First-principles data

one Zr atom on suspended single-layer 1H-MoSe$_{2}$ with one O substituting for Se on the upper side (at the site where it settles coming from above, 81 atoms per repeat unit of the sheet) was studied in HSE06+rVV10 on r2SCAN+rVV10 geometries, where its highest filled level relative to the vacuum (on the atom's side) equals -4.43 eV and its lowest empty level relative to the vacuum (on the atom's side) equals -3.67 eV.
The reaction O-SiMe2Cl* + H2O → O-SiMe2(OH)* + HCl (co-reactant's ligand exchange; following O-H* + SiMe2Cl2 → O-SiMe2Cl* + HCl; the grafted Si is bonded to one O of the surface) on a-SiO$_{2}$ (4.1 OH/nm²) (cell area 1.45 nm²) was studied in r2SCAN+rVV10 (remark: one patch of a glass that a learned potential made), where its zero-point correction to the activation barrier (from the adsorbed state) equals 0.07 eV, its zero-point correction to the transition-state energy (relative to the separated reactants) equals 0.15 eV, its zero-point correction to the adsorption energy before reaction equals 0.07 eV and its zero-point correction to the reaction energy (from the separated reactants to the separated products) equals -0.01 eV.
Within DLPNO-CCSD(T)/CBS//B3LYP-D4 plus ωB97M-V/SMD solvation, the aqueous cleavage of the Si-N bond of Si(NH2)2(OH)-NH2 (a cluster model of silicon nitride) by two HF (3 further explicit waters, etchant at 1 mol/L, its parts already together, an alternative to the lowest path found, associative path) (remark: this method missed its lab check; ωB97M-V's Si-N barriers are far below those from measured etch rates) is found to have a Gibbs energy barrier at 25 °C (largest rise from the reactants or any minimum reached first) of 52.6 kJ/mol.
Within ωB97M-V/SMD//B3LYP-D4, acid hydrolysis of the Al–N bond in the AlN cluster model Al(NH$_{2}$)$_{2}$(NH$_{3}$)-NHAl(NH$_{2}$)$_{2}$(NH$_{3}$) by aqueous H$_{3}$O⁺ (microsolvated by 3 additional H2O, c(etchant) = 1 mol/L, bond hydrolysis) (remark: this method missed its lab check; includes the metal's uptake of water; the metal may hold too few waters; forms with a further bridge, which can be much lower, were left out) is found to have an electronic energy of the reactant complex relative to the separated reactants of -478.1 kJ/mol, an electronic energy of the transition state relative to the separated reactants (Al-N breaks) of -417.3 kJ/mol and an electronic energy of the product complex relative to the separated reactants of -471.1 kJ/mol.
Ru(tmm)(CO)3 adsorbed on Ru(0001) precovered with 7.5 CO per nm² (1.59 nm² cell, tmm: trimethylenemethane) was studied in rev-vdW-DF2, where its longest C-C bond length within the adsorbate equals 1.49 Å and its longest C-O bond length within the adsorbate equals 1.25 Å.
The reaction Zr-O + CH3OH → Zr-OCH3 + H-O of one molecule with one Zr-O bond in amorphous ZrO2 (at one 2.18 Å bond picked for a low product, with the attacked Zr bonded to 6 O, and the leaving O to 4 Zr at angles of 100°, 103° and 106° to the bond) was studied in r2SCAN on r2SCAN+rVV10 geometries (remark: the same calculation in r2SCAN+rVV10 missed its lab check on reaction energies; a learned potential made the glass; other bonds change too; the search is unsure in glasses with a metal; the attacked bond doesn't fully break), where its reaction energy (from the free gas and the empty glass, negative if favourable) equals 0.20 eV.
Within r2SCAN+rVV10, the reaction SiH2Cl* → SiH2* + Cl* (decomposition of an adsorbed fragment; the group's Cl moves to a surface Si atom that is three or more bonds from its site, and its Si atom bonds to a surface Si atom that is two bonds from its site) at the two atoms of one dimer (Ge-SiH2Cl and Ge-Cl) on otherwise clean Si(001)-2×1 (2.36 nm² cell) (remark: not checked against measurements; a state with two lone dangling bonds may have a lower, spin-polarized form; the reference surface relaxed to a lower form) is found to have a reaction energy of -0.64 eV.
One impact of a neutral 50 eV Ar atom on initially bare monoclinic HfO2(-111), after adding 10.7 HF per nm² (0 K slab, normal-incidence trajectory whose line lies 1.26 Å from H 0.3 Å under the top and 1.79 Å from F 0.2 Å under the top) was studied in r2SCAN molecular dynamics (remark: the total energy wasn't well conserved; one trajectory, not a mean), where its greatest recoil energy of any of the slab's O atoms equals 4.76 eV, its greatest recoil energy of any of the slab's Hf atoms equals 4.00 eV, its greatest recoil energy of any of the slab's F atoms equals 9.24 eV and its greatest recoil energy of any of the slab's H atoms equals 2.95 eV.
a free-standing (10-10) La$_{2}$O$_{3}$ slab (hexagonal, P-3m1) comprising 4 cation layers (Miller indices referred to a 3.9 × 3.9 × 6.1 Å cell, 2×1 surface cell, 2 HF adsorbed per 48 Å² cell on each surface) was studied in HSE06 on r2SCAN+rVV10 geometries (remark: not checked against measurements; the bare film is only metastable), where its energy change from the bare film (per HF taken up, negative if favorable) equals -2.872 eV.
the Si$_{2}$H$_{6}$/β-Si$_{3}$N$_{4}$(0001) adsorption system, bare surface (molecular adsorption, coverage 0.67 nm⁻²) was studied in r2SCAN+rVV10 (remark: not checked against measurements; the surface is metastable, as it has a lower form; at best metastable, as a reacted form is lower in r2SCAN+rVV10), where its adsorption energy (negative if bound) equals -1.16 eV.
InAs (F-43m) with Hg on 6.25% of the In sites (1.1×10²¹ cm⁻³) (periodic array of neutral dopants, at the undoped r2SCAN+rVV10 lattice, no spin-orbit coupling) was studied in HSE06 on r2SCAN geometries (remark: not checked against measurements), where its Fermi level below the valence band edge equals 0.273 eV and its Fermi level below the conduction band edge equals 0.527 eV.
Within rev-vdW-DF2, CH$_{3}$O adsorbed on Al/Ru-terminated RuAl(110) (supercell area of 1.01 nm²) (remark: not checked against measurements) is found to have a mean formation energy per adsorbate (1.0 per nm², against CH4(g), H2O(g) and H2(g)) of 0.15 eV, a mean formation energy per adsorbate (3.0 per nm², against CH4(g), H2O(g) and H2(g)) of 0.19 eV, a mean formation energy per adsorbate (3.9 per nm², against CH4(g), H2O(g) and H2(g)) of 0.18 eV, a mean formation energy per adsorbate (5.9 per nm², against CH4(g), H2O(g) and H2(g)) of 0.20 eV, a mean formation energy per adsorbate (7.9 per nm², against CH4(g), H2O(g) and H2(g)) of 0.27 eV and a mean formation energy per adsorbate (8.9 per nm², against CH4(g), H2O(g) and H2(g)) of 0.43 eV.
Within r2SCAN, a metal with a share of the trapped electrons at an O vacancy holding one H (charge -1; with two electrons trapped on metals) in amorphous mixed oxide of indium, gallium and zinc in the atomic proportions 2:1:3 (remark: such values missed their lab check; a learned potential made the glass; most sites may ionize in a larger cell; some sites aren't minima in HSE06; some sites include a lasting rearrangement of the glass; most sites are probably less stable than at charge +1) is found to have a size of the quadrupole coupling C_Q of ⁶⁷Zn (mean over 10 sites where that is Zn) of 21.7 MHz, a size of the quadrupole coupling C_Q of ⁶⁷Zn (lowest of 10 sites where that is Zn) of 12.2 MHz, a size of the quadrupole coupling C_Q of ⁶⁷Zn (highest of 10 sites where that is Zn) of 38.2 MHz and a scatter (1σ) of the size of the quadrupole coupling C_Q of ⁶⁷Zn (over 10 sites where that is Zn) of 8.3 MHz.
Within r2SCAN+rVV10, the band of the rock of CH3 bonded to Si (the highest in wavenumber of 3 such; 3 modes per cell) at the reacting site after the step O-H* + SiMe3(NMe2) → O-SiMe3* + HNMe2 on hydroxylated α-Al$_{2}$O$_{3}$(1-102) with terminal and bridging OH densities of 4.1 and 4.1 nm⁻² (1.2 nm² surface cell) (remark: not checked against measurements; the product may have lower forms) is found to have an infrared intensity (per cell, field normal to the surface) of 21 km/mol.
Within PBE0-D3(BJ)/SMD//B3LYP-D4, the combined attack of H$_{3}$PO$_{4}$ and H$_{3}$O⁺ on a Si(OH)$_{3}$-OSiH$_{3}$ cluster representing SiO$_{2}$ with Si–O bond rupture in aqueous medium (associative mechanism, 3 additional explicit waters, preformed etchant complex at 1 mol/L) (remark: this method missed its lab check; a lower path may exist) is found to have a Gibbs energy barrier at 25 °C (largest rise from the reactants or any minimum reached first) of 75.3 kJ/mol and a log10 of the Eyring rate per bond in s⁻¹ (25 °C, 1 mol/L of preassociated etchant) of -0.4.
Within HISS, interstitial H near the interface of Si2N2O on Si(001) (0.5 Å into the Si from interface 1, bonded to 1 Si at charge +1, bonded to 1 Si at charge -1) (remark: one site in one model; includes a wider rearrangement of the stack; not converged with the cell's size; the same calculation in HSE06 missed its lab check) is found to have a transition level above valence band of Si (+1/-1) of 0.98 eV.
Within r2SCAN, an O atom (bonded to 2 In, 1 Ga and 1 Zn; 3.26 Å from the defect) at an O vacancy with one H 6.8 Å away (charge +1; as H on metal; the missing O was bonded to 2 In, 1 Ga and 1 Zn; the metals nearest to the vacant site are Zn at 1.9 Å, In at 1.9 Å, Ga at 2.3 Å, In at 2.5 Å and In at 3.4 Å) in amorphous mixed oxide of indium, gallium and zinc in the atomic proportions 3:2:1 (remark: not checked against measurements; a learned potential made the glass; includes a lasting rearrangement of the glass; without the cell's charged background, about 0.2 eV higher per unit of positive charge; with the core hole its sign may differ) is found to have an initial-state O 1s binding-energy shift (relative to its element's mean in the defect-free film) of -0.24 eV and an initial-state O 1s binding-energy shift (relative to the same atom without the defect) of 0.15 eV.
The Te PKA in Sb$_{2}$Te$_{3}$ (antimony(III) telluride) (tetradymite structure, primary knock-on atom coordinated by 3 Sb, 140-atom simulation cell at 0 K with the r2SCAN+rVV10 lattice, Miller-Bravais recoil direction [0.93 -1 0.07 0.06], 19° from the nearest bond direction, straight-line path passing 1.0 Å from the Sb atom 2.8 Å ahead, single 18.8 eV recoil event) was studied in r2SCAN molecular dynamics, where its potential energy over the perfect crystal's (at 7.22 fs) equals 0.38 eV, its potential energy over the perfect crystal's (at 11.51 fs) equals 1.21 eV, its potential energy over the perfect crystal's (at 15.92 fs) equals 2.90 eV, its potential energy over the perfect crystal's (at 23.21 fs) equals 7.14 eV, its potential energy over the perfect crystal's (at 36.42 fs) equals 6.15 eV and its potential energy over the perfect crystal's (at 54.32 fs) equals 6.54 eV.
the reaction C2* → 2 C* on Al/Cu-terminated η2-CuAl(001) (axes b < c < a) was studied in rev-vdW-DF2 (remark: the surface itself rearranges), where its C-C distance in the transition state (breaking bond) equals 2.15 Å, its magnitude of the transition state's imaginary frequency (rigid slab) equals 309 cm-1, its net Bader charge on the adsorbate in the transition state equals -3.25 e and its zero-point correction to the forward barrier equals -0.08 eV.
Within PBE0-D3(BJ) on r2SCAN+rVV10 geometries, the reaction Y-O + NH3 → Y-NH2 + H-O of one molecule with one Y-O bond in Y$_{2}$Si$_{2}$O$_{7}$ in the amorphous state (for the bond with the lowest-energy transition state found) (remark: barely checked against measurements; a learned potential made the glass; probably about 0.2 eV too low, to judge by coupled cluster on molecules; the search is unsure in glasses with a metal; the attacked bond doesn't fully break) is found to have an activation barrier (from the molecule's lowest state beside the bond) of 0.62 eV.
A complex of a beryllium substitutional on silicon and a magnesium substitutional on silicon in 4H-silicon carbide (P6$_{3}$mc, No. 186) (on two quasi-cubic Si lattice sites, total spin moment 0 μB in the -2 charge state and 1 μB in the -3 charge state, a metastable rather than ground state in the -3 charge state) was studied in HISS (remark: the spin is unsure; a lower electronic state was found; the pair isn't bound at some charges; other motions may carry the capture; such barriers missed their lab check, and real ones can be far lower), where its Marcus capture barrier (hole capture at charge -3) equals 0.24 eV.
Within HSE06 (partly with r2SCAN force constants) + T-matrix and Boltzmann transport, Ta on Al's site in zinc-blende AlAs (F-43m) (charge +2, no free-carrier scattering, 1e20 defects/cm³, 300 K, relaxation-time approximation) (remark: the same calculation in r2SCAN missed its lab check on dopants that give free carriers; the defect's scattering is probably a little low; from a small supercell, whose images affect the defect strongly) is found to have a phonon frequency (below which 50% of the heat is carried) of 1.6 THz and a phonon mean free path (below which 50% of the heat is carried) of 77 nm.
Within r2SCAN+rVV10, a shorted capacitor of wurtzite GaN (0001) between NbO2-ended SrNbO3(001) electrodes (8 cation planes thick, cubic perovskite SrNbO3 strained to fit the film, single domain) (remark: not checked against measurements) is found to have a lower principal strain of the electrode to fit the film (positive if tensile) of -3.2 % and a higher principal strain of the electrode to fit the film (positive if tensile) of 0.6 %.
Within one-shot HSE06 on r2SCAN+rVV10 orbitals and geometries, a free-standing (001) film of 6 cation layers cut from monoclinic (P21/c) Hf0.5Zr0.5O2 (Hf and Zr in alternate planes, 2×1 cell, bare, doped with 1 Ba for Hf and 1 O vacancy per 53 Å² cell, dopants in the middle layers) (remark: not checked against measurements) is found to have a solution energy (taking up rock-salt BaO and giving off monoclinic HfO2) of 1.673 eV per Ba.